Calculated properties

1. Al1 Hf4 (I4/m): DFT-HSE06 calculated E<sub>g</sub> 0.00 eV
2. Fr1 In1 S2 (C2/c): DFT-r2SCAN calculated smallest valence-to-conduction band gap at the same k-point 2.846 eV